DFT results

crystal; symmetry; case; method; remark; static permittivity
double perovskite NaLa₂TaO₆; -; ε_[100] = +2%, uniaxial; r2SCAN meta-GGA; -; 28.5
YGaAl₂N₄; #25; ε_[010] = +3.6%, uniaxial; r2SCAN meta-GGA; -; 11.0
Sc₂PbTiO₆; #146; under biaxial strain of +3.6% in the (0001) plane; DFT (PBEsol); -; 40.7
GaPbIO₆; #149; under biaxial strain of +0.5% in the (0001) plane; r2SCAN meta-GGA; -; 17.1
Mg2AgAlTe4; I-42m; -; DFT (PBEsol); -; 9.1
K₂PdBr₄; #139; -; DFT (PBEsol); -; 5.7
Na2SrPbBr6; R3; -; DFT (PBEsol); -; 8.5
Sc₆YGaO₁₂; #148; -; r2SCAN meta-GGA; -; 15.2
LiLa2NbO6; P21/c; +1% biaxial strain in the (001) plane; r²SCAN+D3(BJ); -; 33.6
YLu₅WO₁₂; #1; -; DFT (PBEsol); -; 24.1
TiSiC₂; #8; -; DFT (PBEsol); doubtful; 19.5
TiGeSi₂O₈; #71; (001) plane strained biaxially by +1.6%, remaining dimensions unchanged; DFT (PBEsol); -; 24.7
Cs₅F₄Cl; #12; -; r2SCAN meta-GGA; -; 10.0
BaCaGa₄O₈; #44; 20 GPa; r2SCAN meta-GGA; -; 8.8
Ti₂Ge₅C₇; #160; under biaxial strain of +1.2% in the (0001) plane; r2SCAN meta-GGA; -; 15.2
FrCs3At4; Im-3m; -; DFT (PBEsol); -; 8.1